DFT-r2SCAN gives KCd(CO3)F (P-6m2, No. 187) an optical dielectric constant calculated with r2SCAN of 2.63.